[GGA-PBEsol] tetragonal AlCo2Mn2Ti2Ge [#115], at the lattice parameters of Ti2Mn2Ir2AlGe: density of states N(E) averaged over approximately EF ± 0.2 eV = 1.024 states/eV per atom, electron spin polarization in an energy window around EF = -68.60 %, largest local magnetic moment (spin contribution) = 0.436 Bohr magnetons
[HSE] monoclinic Al3Cu2CoTaScLi [#6], under biaxial strain of +0.8% in the (001) plane: density of states N(E) averaged over approximately EF ± 0.2 eV = 0.459 states/eV per atom, E_strained − E_unstrained = 0.897 meV per atom, ⟨σ∥⟩ (tension positive) = 1.152 GPa
[WC] ZrSn2 [P6422]: density of states N(E) averaged over approximately EF ± 0.2 eV = 0.441 states/eV per atom
[DFT-LDA] monoclinic Co3PtNi2 intermetallic [#10]: density of states N(E) averaged over approximately EF ± 0.2 eV = 1.206 states/eV per atom, electron spin polarization in an energy window around EF = -69.28 %, largest local magnetic moment (spin contribution) = 1.666 Bohr magnetons